CaAuO2 (#12), fixed SrAuO2 cell by PET-OMAD-S (machine-learned potential) → lowest q = 0 optical phonon frequency ν_opt (minus sign if imaginary) 42.05 cm⁻¹
MgLu2SiO6 (#148) by DFT (r2SCAN) (remark: doubtful) → directional harmonic mean hole mass ⟨1/mh*⟩⁻¹ 2.253 mₑ
ordered GaP0.6As0.4 (#119) by DFT (r2SCAN) → formation enthalpy -0.49 eV per atom
Y2S2Te (P-3m1) by MACE-MPA-0 (machine-learned potential) → lowest q = 0 optical phonon frequency ν_opt (minus sign if imaginary) 78.31 cm⁻¹